Simulation summary

Er4Ni2CdSn (I4/mcm) by DFT-r2SCAN (remark: 4f moments left out) -> maximum atomic magnetic moment μ_max 0.02 Bohr magnetons, unsigned degree of spin polarisation at E_F 13 %
NpAu2In (Fm-3m) by DFT-r2SCAN -> maximum atomic magnetic moment μ_max 3.71 Bohr magnetons, magnetic polarization J 0.00 T, unsigned degree of spin polarisation at E_F 0.0 %, energy by which FM order is favored over the best competing order -104 meV per magnetic atom
As₂Cu₂Np (P3̄m1, #164) by DFT-r2SCAN (remark: the magnetic order is undecided) -> maximum atomic magnetic moment μ_max 3.48 Bohr magnetons, magnetic polarization J 0.43 T, unsigned degree of spin polarisation at E_F 9 %, energy by which FM order is favored over the best competing order 0.0 meV per magnetic atom
Y3Sc4Ni2 (P-62m) by DFT-r2SCAN (remark: the magnetic order is undecided) -> maximum atomic magnetic moment μ_max 0.41 Bohr magnetons, magnetic polarization J 0.05 T, unsigned degree of spin polarisation at E_F 2 %, energy by which FM order is favored over the best competing order 1 meV per magnetic atom
CeIr2B2 (Fddd) by DFT-r2SCAN (remark: the magnetic order is undecided) -> maximum atomic magnetic moment μ_max 0.96 Bohr magnetons, magnetic polarization J 0.17 T, unsigned degree of spin polarisation at E_F 29 %, energy by which FM order is favored over the best competing order 0.0 meV per magnetic atom
Ru₂SiV (Fm3̄m, #225) by DFT-PBE -> maximum atomic magnetic moment μ_max 0.82 Bohr magnetons, magnetic polarization J 0.00 T, unsigned degree of spin polarisation at E_F 0.0 %, energy by which FM order is favored over the best competing order -10 meV per magnetic atom
Ba3Gd4O9 (R3) by DFT-r2SCAN (remark: the magnetic order is undecided) -> maximum atomic magnetic moment μ_max 6.83 Bohr magnetons, magnetic polarization J 0.00 T, energy by which FM order is favored over the best competing order -2 meV per magnetic atom
Fe₂SiTa (Fm3̄m, #225) by DFT-r2SCAN -> maximum atomic magnetic moment μ_max 1.34 Bohr magnetons, magnetic polarization J 0.00 T, unsigned degree of spin polarisation at E_F 0.0 %, energy by which FM order is favored over the best competing order -92.7 meV per magnetic atom
Au₂Cd₂Np (C2/m, #12) by DFT-r2SCAN -> maximum atomic magnetic moment μ_max 3.81 Bohr magnetons, magnetic polarization J 0.00 T, unsigned degree of spin polarisation at E_F 0.0 %, energy by which FM order is favored over the best competing order -159 meV per magnetic atom
CuHg₂Ti (I4̄m2, #119) by DFT-r2SCAN -> maximum atomic magnetic moment μ_max 0.89 Bohr magnetons, magnetic polarization J 0.00 T, unsigned degree of spin polarisation at E_F 0.0 %, energy by which FM order is favored over the best competing order -56 meV per magnetic atom
Ir₂Ni₂Pt (I4/mmm, #139) by DFT-r2SCAN -> maximum atomic magnetic moment μ_max 0.72 Bohr magnetons, magnetic polarization J 0.00 T, unsigned degree of spin polarisation at E_F 0.0 %
LaMgSn (Pnma, #62) by DFT-r2SCAN -> maximum atomic magnetic moment μ_max 0.29 Bohr magnetons, magnetic polarization J 0.11 T, unsigned degree of spin polarisation at E_F 29 %, energy by which FM order is favored over the best competing order 33 meV per magnetic atom
CInMn₃ (Pm3̄m, #221) by DFT-r2SCAN (remark: the magnetic order is undecided) -> maximum atomic magnetic moment μ_max 3.19 Bohr magnetons, magnetic polarization J 0.00 T, unsigned degree of spin polarisation at E_F 0.0 %, energy by which FM order is favored over the best competing order -1 meV per magnetic atom
SSeTa (P3m1, #156) by r2SCAN+D4 (remark: the magnetic order is undecided) -> maximum atomic magnetic moment μ_max 0.34 Bohr magnetons, magnetic polarization J 0.14 T, unsigned degree of spin polarisation at E_F 50 %, energy by which FM order is favored over the best competing order 0.0 meV per magnetic atom
CuFe₃Pd₂Sb₃ (Cmme, #67) by DFT-r2SCAN -> maximum atomic magnetic moment μ_max 2.97 Bohr magnetons, magnetic polarization J 0.65 T, unsigned degree of spin polarisation at E_F 37 %, energy by which FM order is favored over the best competing order 10 meV per magnetic atom
GdRu₃Si₂ (P6/mmm, #191) by DFT-r2SCAN -> maximum atomic magnetic moment μ_max 7.15 Bohr magnetons, magnetic polarization J 0.72 T, unsigned degree of spin polarisation at E_F 27 %, energy by which FM order is favored over the best competing order 62 meV per magnetic atom